CaGa₂Al₂ (space group I4/mmm), after r2SCAN structural relaxation by r2SCAN+SOC + Boltzmann transport with a constant mean free path (remark: not checked against measurements) -> Δρ⊥/ρ0 (orbital, averaged over three axes, Bλ = 100 T·nm) 3.8 %, Δρ⊥/ρ0 (orbital, averaged over three axes, Bλ = 1000 T·nm) 71 %, longitudinal Lorentz-force magnetoresistance Δρ/ρ0 (three-axis mean, B × mean free path = 100 T nm) 1.9 %, longitudinal Lorentz-force magnetoresistance Δρ/ρ0 (three-axis mean, B × mean free path = 1000 T nm) 22 %
NiAs-type scandium monotelluride (space group P6₃/mmc), after r2SCAN structural relaxation by HSE06 + Boltzmann transport with a constant mean free path (remark: not checked against measurements; without dispersion, so weakly bound layers or chains may lie too far apart) -> Δρ⊥/ρ0 (orbital, averaged over three axes, Bλ = 100 T·nm) 0.55 %, Δρ⊥/ρ0 (orbital, averaged over three axes, Bλ = 1000 T·nm) 25 %, longitudinal Lorentz-force magnetoresistance Δρ/ρ0 (three-axis mean, B × mean free path = 100 T nm) 0.26 %, longitudinal Lorentz-force magnetoresistance Δρ/ρ0 (three-axis mean, B × mean free path = 1000 T nm) 11 %
BaPd2As2 (space group I4/mmm), r2SCAN structure by PBEsol + Boltzmann transport with a constant mean free path (remark: not checked against measurements) -> Δρ⊥/ρ0 (orbital, averaged over three axes, Bλ = 100 T·nm) 5.2 %, Δρ⊥/ρ0 (orbital, averaged over three axes, Bλ = 1000 T·nm) 78 %, longitudinal Lorentz-force magnetoresistance Δρ/ρ0 (three-axis mean, B × mean free path = 100 T nm) 2.0 %, longitudinal Lorentz-force magnetoresistance Δρ/ρ0 (three-axis mean, B × mean free path = 1000 T nm) 26 %
YCu₂Sn₂ (space group P4/nmm), after r2SCAN structural relaxation by HSE06 + Boltzmann transport with a constant mean free path (remark: not checked against measurements) -> Δρ⊥/ρ0 (orbital, averaged over three axes, Bλ = 100 T·nm) 4.3 %, Δρ⊥/ρ0 (orbital, averaged over three axes, Bλ = 1000 T·nm) 69 %, longitudinal Lorentz-force magnetoresistance Δρ/ρ0 (three-axis mean, B × mean free path = 100 T nm) 2.7 %, longitudinal Lorentz-force magnetoresistance Δρ/ρ0 (three-axis mean, B × mean free path = 1000 T nm) 34 %